Simulation summary

compound  symmetry  system  method  d_NN(P–As) at q = +2 [Å]  displacement of P from the lattice site in charge state +2 [Å]  d_NN(P–As) at q = +1 [Å]  displacement of P from the lattice site in charge state +1 [Å]  d_NN(P–As) at q = 0 [Å]  displacement of P from the lattice site in charge state 0 [Å]
Al8SbAs7  F-43m  P on Al's site, an ordered alloy, on the 16e site with 3 As + 1 Sb neighbours at a mean 2.49 Å  HSE06 hybrid DFT  2.38  0.02  2.41  0.03  2.45  0.09